First-principles data

intermetallic RuNiCu2 (R3m, No. 160) / DFT-r2SCAN / average v_F: 3.566 10⁵ m/s / VRH shear modulus G: 83.83 GPa / modulus of elasticity (Hill average): 221.8 GPa / stiffness matrix element C11: 357.9 GPa / stiffness matrix element C12: 162.1 GPa / stiffness matrix element C13: 124.4 GPa
intermetallic Hf2Zn3, (001) surface slab, about 8 Å thick / DFT-HSE06 / E_vac − E_F: 4.38 eV
vysotskite (PdS) (P42/m, No. 84), aluminum atom occupying a palladium lattice site (site 3 of 3), 1 in 16 / DFT-r2SCAN / lattice parameter along the a axis: 6.476 Å / c-axis lattice parameter: 6.655 Å / average nearest-neighbor distance at the 4-coordinate dopant site: 2.397 Å / ΔV_atom/V_atom: 0.357 %
silver chromium telluride (AgCrTe2) (R-3m, No. 166), (11-20) surface plane, 7.9 Å film / DFT-r2SCAN / ionization energy: 5.15 eV
barium hafnium zirconium oxide (Ba6HfZr3O14) (Amm2, No. 38) / DFT-r2SCAN / effective mass of electrons: 0.55 m0
MgZn3Ge2O8 (R-3m, No. 166) / GAM (remark: doubtful: it includes the strain energy of another functional's geometry) / alloy formation enthalpy from the Fd-3m parent compounds Mg2GeO4 and Zn2GeO4: -1.654 meV per atom
magnesium vanadium oxide (MgVO2) (I41/amd, No. 141), zirconium atom occupying a vanadium lattice site, 1 in 8 / PBEsol+SOC / total spin magnetic moment of the cell: 0.973 μB / largest on-site spin moment: 2.327 μB / magnitude of the largest atomic orbital magnetic moment: 0.034 μB
intermetallic HfCoAl2, (001) surface slab, about 13 Å thick (on the ordered crystal's own axes) / mBEEF / E_vac − E_F: 4.11 eV
intermetallic Ti3Ru4Al (Pmmm, No. 47), platinum atom occupying a ruthenium lattice site (next to 4 Al and 4 Ti), 1 in 16 / vdW-DF3-opt2 (remark: doubtful: it includes the strain energy of another functional's geometry) / ΔE_sub: -0.84 eV
rubidium gold selenide (RbAuSe) (Cmcm, No. 63) / HISS / calculated minimum direct band gap: 3.188 eV
Na4RuH6 (R-3c) / PBEsol+DMFT / largest paramagnetic-state d-shell local moment at long times: 0.014 μB / instantaneous d-shell moment (maximum over sites): 1.177 μB
Sc4GaAl3N8 (Cm), neutral H interstitial, 32-atom cell / DFT-r2SCAN / calculated largest energy gap near the Fermi level: 2.574 eV / calculated HOMO-LUMO gap: 0.000 eV
palladium selenide (Pd3Se2) (Cmcm, No. 63), (1 0 0) surface plane, 7.1 Å film / DFT-PBEsol (remark: doubtful) / DOS within ~0.2 eV of E_F: 0.532 states/eV per atom
zirconium cobalt germanide (ZrCo6Ge6) (Immm, No. 71), arsenic atom occupying a germanium lattice site (site 3 of 3), 1 in 12 / vdW-DF3-opt1 (remark: doubtful: it includes the strain energy of another functional's geometry) / ΔE_sub: 0.23 eV
Ga6Te3SeS2 (Cm, No. 8) / r2SCAN+D3(BJ) / lattice parameter along the a axis: 17.51 Å / b: 3.878 Å / c-axis lattice parameter: 10.07 Å / D_calc: 4.788 g/cm3 / average nearest-neighbor distance: 2.450 Å / conventional unit-cell parameter β: 106.6 degrees
tantalum tungsten nitride (Ta2WN3) (P3, No. 143), neutral vacant nitrogen site, 36-atom cell / HSE03 / DOS within ~0.4 eV of E_F: 0.281 states/eV per atom